When a C atom (bonded to 3 H and C; one of 2 alike) of intact adsorbed Ru(EtCp)2 on fluorine-terminated m-HfO2(001) with a bridging F density of 7.6 nm⁻² (0.95 nm⁻² coverage) is calculated with HSE06 ΔSCF on r2SCAN+rVV10 geometries (remark: its lab check passed, but had no case like this; one of several forms of this termination; the surface is metastable, as it has a lower form), the binding energy E_b of the carbon 1s level with respect to the vacuum level of the surface without adsorbates (calibrated to one measured line) is 289.93 eV.
When a C atom (bonded to H and 2 C, and to Si of the surface) of intact adsorbed Pt(MeCp)Me3 on bare β-Si3N4 (0001) surface (0.67 nm⁻² coverage) is calculated with r2SCAN ΔSCF on r2SCAN+rVV10 geometries (remark: its lab check passed, but had no case like this; the surface is metastable, as it has a lower form; partly dissociated, with a bond stretched by over 18%; at best metastable, as a reacted form is lower), the binding energy E_b of the carbon 1s level with respect to the vacuum level of the surface without adsorbates (calibrated to one measured line) is 289.82 eV.